DFT results

Q: What does PBE+U give for SrGd2Al2O7 [I4/mmm]?
A: The magnetic moment per atom is 1.17 μ_B/atom.

Task: estimate the mBJ result for tetragonal chromium tantalate (CrTaO₄) [I4₁md].
Answer: magnetic moment per atom 0.50 μ_B/atom

Task: estimate the DFT (LDA) result for tetragonal Cu₂HfVO₄ [P4/mmm].
Answer: magnetic moment per atom 0.28 μ_B/atom

Q: What does DFT-r2SCAN give for tetragonal LaCoPtSi₂ [I-4m2]?
A: The magnetic moment per atom is 0.25 μ_B/atom.

Task: estimate the DFT (LDA) result for orthorhombic Cr₄OS₃Cl₄ [Pmm2].
Answer: magnetic moment per atom 1.00 μ_B/atom

Q: What does DFT-PBEsol give for corundum-type chromium(III) oxide (remark: not the ground state)?
A: The magnetic moment per atom is 1.20 μ_B/atom.

Task: estimate the DFT-PBE result for hexagonal Ru₆GeSi₂ [P-62m] (in the Pt₆GeSi₂ lattice).
Answer: magnetic moment per atom 0.23 μ_B/atom

Q: What does DFT-PBE give for hexagonal Co₆Cd₄B [P6₃/mmc]?
A: The magnetic moment per atom is 0.58 μ_B/atom.